Calculated properties

With r2SCAN, we obtain for a (001) slab of BaCoS₂ in P1̄, No. 2 (BaCoS₂-terminated, with BaCoS₂, pattern: 1 of 2 that end so beneath) a magnetization integrated within the sphere around each topmost Co atom of 2.26 Bohr magnetons.
With r²SCAN+U, we obtain for a (201̄) slab of NiMn₄O₈ in C2/m, No. 12 (terminated by half a layer of Ni, with 2 O beneath) a magnetization integrated within the sphere around each topmost Ni atom of 1.51 Bohr magnetons and a magnetization integrated within the sphere around each topmost Mn atom of 2.60 Bohr magnetons.